1. β-trisilicon tetranitride, Hf incorporated on the Si sublattice next to a N vacancy defect, q = -3, 3-fold coordinated N site, host N–Si bond lengths 1.73–1.74 Å: r²SCAN (remark: such values missed their lab check; the frozen core may make Si's shifts 10 to 20% too large) initial-state Si 2p core-level shift (CLS) in binding energy vs. pristine bulk, mean over 2 atoms 2.0 Å from the defect centre -2.86 eV, initial-state shift in Si 2p core-electron binding energy (ΔCEBE) from its perfect-crystal value, for a single atom 2.7 Å from the defect center -2.09 eV, initial-state Si 2p core-level shift (CLS) in binding energy vs. pristine bulk, mean over 2 atoms 3.2 Å from the defect centre -1.81 eV, initial-state shift in Si 2p core-electron binding energy (ΔCEBE) from its perfect-crystal value, for a single atom 3.7 Å from the defect center -1.35 eV